According to r²SCAN+rVV10, a surface C atom (bonded to 3 H, and to C of the adsorbate; 1.7 Å above the adsorbate-free surface's top heavy atom) beside reacted butanal (turned into C5H11O (with CH3 from the slab, on Si)) on a-SiO₂ with 2.1 OSiMe3/nm² and 2.1 OH/nm² (surface coverage 0.69 nm⁻²) (remark: one small patch, and a learned potential made the glass; the surface is metastable, as it has a lower form; other products may be lower) has a d_C-H of 1.09 Å and a d(C_surf–C_ads) of 1.52 Å.

According to PBE0-D3(BJ) on r²SCAN+rVV10 geometries, the reaction Ta-N + HCl → Ta-Cl + H-N of one molecule with one Ta-N bond in Ta₃N₅ in non-crystalline form (arithmetic mean across 3 typical bonds) (remark: the same calculation in r2SCAN+rVV10 missed its lab check on reaction energies; a learned potential made the glass; the search is unsure in glasses with a metal; many such bonds gave no path; at some sites the attacked bond doesn't fully break) has a net reaction energy E_rxn (reference: molecule in vacuum and empty glass matrix, negative values favorable) of 1.12 eV.

According to ωB97M-V/SMD//B3LYP-D4, Ge-O bond breaking by HF(aq) plus H₃O⁺(aq) in GeO₂ modeled as a Ge(OGeH₃)(OH)₂-OGeH₃ cluster (3 additional explicit water molecules, 1 M preassociated etchant, associative pathway) (remark: this method missed its lab check; the change with temperature is unreliable) has a Gibbs free energy barrier at 80 °C (largest rise from the reactants or any preceding minimum) of 38.0 kJ mol⁻¹ and a log10 of the per-bond transition state theory rate in s⁻¹ at 80 °C with 1 M preformed etchant complex of 7.2.

At the r²SCAN on HSE06 geometries level, In on Hf's site next to Lu on Hf's site in monoclinic HfO2 (space group P21/c) (charge -1, spin 1/2, about C1 symmetry, nucleus: Hf with 7 O at 2.05 to 2.21 Å, 2.1 Å from the atom with the most spin) (remark: this charge is never the stable one; the isotropic part lacks core polarization) shows an isotropic component of the ¹⁷⁷Hf hyperfine tensor of -20.9 MHz and a ¹⁷⁷Hf dipolar HFC A_dip (A∥ = A_iso + 2A_dip) of -0.69 MHz.

At the LAK on r²SCAN geometries level, cubic In₂O₃ (space group Ia-3) in which Re replaces 3.12% of the In atoms (9.5×10²⁰ cm⁻³) (periodically repeated neutral dopants, site with 6 O neighbors and point symmetry -3, r2SCAN lattice constants of the pristine host, no SOC) (remark: not checked against measurements) shows a computed ε̄_d(maj) − E_V of the in-gap Re d level, majority spin of 1.28 eV, a computed E_d,min − E_V for the majority-spin Re d level in the gap of 1.13 eV, a computed E_top of the majority-spin Re d gap level − E_VBM of 1.35 eV, an occupation of the majority-spin Re d level in the band gap of 100 % and a Re character of the majority spin in-gap Re d level of 64 %.

According to DD-PBE0 on HSE06 geometries, a vanadium substitutional on silicon next to a boron substitutional on silicon in 4H-SiC (space group P6₃mc, no. 186) (4H polytype, charge -1, spin 1/2, on the hexagonal site of Si and the quasi-cubic site of Si, about C1 symmetry, nucleus: B with 4 C at 1.73 to 1.79 Å, part of the defect, 3.0 Å from the atom with the most spin) has a ¹¹B isotropic HFCC of 20.7 MHz, a dipolar hyperfine coupling T of ¹¹B (A∥ = a_iso + 2T) of 1.71 MHz, a ¹¹B nuclear quadrupole coupling eQV_zz/h of 0.27 MHz and an integrated spin magnetization in the atom's Voronoi volume of 0.015 electrons.

According to LC-ωPBE-D3(BJ)/SMD//B3LYP-D4 with no outer waters, the aqueous conversion of [Ce(C3H2O4)2(OH)(H2O)2]²⁻ (distorted pentagonal bipyramidal, doublet, ligand bound by 4 carboxyl O) to [Ce(C3H2O4)2(OH)(H2O)3]²⁻ (dodecahedral, doublet, ligand bound by 4 carboxyl O) (balanced by liquid water; ligand, in any protonation state: malonate) (remark: not checked against measurements) has a change in standard Gibbs free energy at 25 °C of 13.0 kJ mol⁻¹.

According to r²SCAN+rVV10, the reaction Si-O + H2S → Si-SH + H-O of one molecule with one Si-O bond in amorphous SiOC (9 at.% C, no H, modeled as Si₄₂C₁₀O₆₄) (one representative site, d(Si–O) = 1.63 Å, ∠Si–O–Si = 134°, attacked Si bound to 4 O, leaving O to 2 Si) (remark: not checked against measurements; the glass is a bond-switching model) has an energy of the molecular precursor state relative to the gas-phase molecule plus the empty glass of -0.49 eV.

According to ωB97M-V/C-PCM//B3LYP-D4, OH⁻-mediated Ta–O bond scission in the Ta₂O₅ model cluster TaO(OH)₂-OTaO(OH)₂ in water (extra explicit H2O: 4, etchant: 1 mol/L, reaction type: hydrolysis) (remark: this method missed its lab check; includes the metal's uptake of water; the metal may hold too few waters; forms with a further bridge, which can be much lower, were left out) has a Gibbs free energy of the reactant complex relative to the separated reactants at 25 °C of -206.6 kJ mol⁻¹, a free energy barrier to Ta–O bond breaking measured from the isolated reactants at 25 °C of -136.8 kJ mol⁻¹ and a relative Gibbs energy of the post-reaction complex (25 °C, separated reactants as zero) of -176.5 kJ mol⁻¹.

According to HSE06, a tin substitutional on gallium next to a sulfur substitutional on arsenic in GaAs (most stable geometry for each charge state) (remark: the pair may not be bound) has a formation energy relative to the unstrained crystal at -1.5% hydrostatic volume strain, charge +2, Fermi energy at the valence band edge of 78 meV, a formation energy relative to the unstrained crystal at +1.5% hydrostatic volume strain, charge +2, Fermi energy at the valence band edge of -76 meV, a strain-induced change in formation energy of the defect in charge state +2 with the Fermi level at the valence band maximum, most favourable orientation, (001) biaxial strain of -2% of 276 meV, a strain-induced change in formation energy of the defect in charge state +2 with the Fermi level at the valence band maximum, most favourable orientation, (001) biaxial strain of +2% of 153 meV, an E_form(ε = -1%) − E_form(ε = 0), uniaxial σ ∥ [110], q = +2, E_F = E_V, lowest-energy orientation of 146 meV and an E_form(ε = +1%) − E_form(ε = 0), uniaxial σ ∥ [110], q = +2, E_F = E_V, lowest-energy orientation of 36 meV.

At the r²SCAN+rVV10 level, wurtzite Al₀.₇₅Sc₀.₂₅N co-doped with Ca (2.08% of cation sites) and Si (2.08% of cation sites) (zero external stress, single Al₃₄Sc₁₂SiCaN₄₈ SQS cell, concerted ferroelectric switching via layered hexagonal geometry) shows a cell volume per cation at the saddle point of 21.57 Å³, a transition-state c/a ratio of 1.290 and a computed band gap (at the transition state) of 2.37 eV.

At the PBEsol ΔSCF on HSE06 geometries level, an O atom (bonded to 1 Si at 1.63 Å, 1 Hf at 2.07 Å and 1 Zr at 2.29 Å; 2.3 Å from the defect's centre; 0.3 Å into the amorphous SiO2 from the SiO2/Hf0.5Zr0.5O2 interface nearest the channel's lower face) at an O vacancy (charge 0; 0.1 Å into the amorphous SiO2 from the SiO2/Hf0.5Zr0.5O2 interface nearest the channel's lower face) in a stack of Hf0.5Zr0.5O2/SiO2 on Si(001) (remark: atoms' shifts narrowly missed their lab check; one small model of the interface) shows an O 1s XPS peak shift on the binding-energy scale, measured from the mean position inside the defect-free amorphous SiO₂ covering the top of the channel of -0.35 eV, an initial-state part of the O 1s CLS referenced to the defect-free amorphous SiO₂ mean line on the channel's upper face of 0.42 eV and a final-state (screening) part of the O 1s shift relative to the mean line inside the amorphous SiO₂ on the channel's upper face without the defect of -0.77 eV.

At the optB88-vdW//rev-vdW-DF2 level, the reaction AlH3(N(CH3)3)* → AlH3* + N(CH3)3* on Al/Sc-terminated Al3Sc(111) precovered with 3.4 N(CH3)2 per nm² (1.16 nm² surface supercell) (remark: the same calculation in rev-vdW-DF2 missed its lab check on clean surfaces' barriers; the layer rearranges into a higher form than its reference, and a lower one may exist; only an estimate, as no saddle converged) shows an energy of the activated complex relative to the reactant in the gas phase of -0.12 eV and an E_TS(covered) − E_TS(clean), both relative to the gas phase of 0.74 eV.

According to r²SCAN, an O atom (bonded to 2 In and 1 Ga; 3.85 Å from the defect) at an O vacancy (charge 0; the missing O was bonded to 4 In; nearest metals In at 1.8 Å, In at 2.0 Å, In at 2.4 Å, In at 2.7 Å and In at 3.9 Å) in amorphous In-Ga-Zn-O (In:Ga:Zn = 10:1:1) (remark: such values missed their lab check; a learned potential made the glass) has a ¹⁷O QCC (C_Q) of 5.55 MHz and an electric-field-gradient (EFG) asymmetry η of 0.21.

According to DD-PBE0 on HSE06 geometries, F on O's site next to Nb on Zr's site in monoclinic ZrO2 (space group P21/c) (charge 0, spin 1, on the O site with 3 Zr at a mean 2.09 Å, about C1 symmetry, nucleus: Zr with 7 O at 2.06 to 2.27 Å, 3.38 Å from the atom with the most spin) (remark: hardly checked against measurements for such a metal; the isotropic part is numerically unsure by about 3 MHz; the isotropic part lacks core polarization) has an isotropic hyperfine parameter a for zirconium-91 of -4.01 MHz.

According to binary-encounter-Bethe (BEB) theory on G0W0 levels//ωB97X-D3(BJ), gaseous Fe(CO)4(SMe2) (name: tetracarbonyl(dimethyl sulfide)iron) (remark: not checked against measurements) has a k_iz (Maxwellian, T_e = 2 eV) of 8.4e-16 m³/s, a k_iz (Maxwellian, T_e = 3 eV) of 5.2e-15 m³/s, a k_iz (Maxwellian, T_e = 5 eV) of 3e-14 m³/s and a k_iz (Maxwellian, T_e = 10 eV) of 1.6e-13 m³/s.